Simulation summary

Calculations on the reaction O-[C4H12NSi]* + Ru(EtCp)(dmpd) → O-Ru(EtCp)* + [C4H12NSi]dmpd (Ru(EtCp)(dmpd) = (2,4-dimethylpentadienyl)(ethylcyclopentadienyl)ruthenium) at a full inhibitor layer of bis(dimethylamino)dimethylsilane (bound by SiMe2(NMe2)2 + H* → SiC4H12N* + C2H7N; 2.1 per nm²), less one molecule per cell, on OH-terminated amorphous SiO$_2$ (4.1 OH nm⁻²) (1.45 nm² of surface per supercell) with rev-vdW-DF2//r2SCAN+rVV10 (remark: not checked against measurements; from a constrained structure, not a true saddle; one patch of a glass that a learned potential made; the reference layer relaxed to a lower form; the slab has a lower form) yield an apparent barrier (transition state vs. separated reactants) of 2.93 eV and an activation energy E$_a$ referenced to the adsorbed state of 3.74 eV.